Calculated properties

* KNbTeO6 (space group Pnma): r2SCANh calculated Eg^dir 4.20 eV, calculated E_gap with SO coupling 4.10 eV, ρ 4.38 g/cc, decomposition energy ΔEd (compound minus competing phases) -71 meV/atom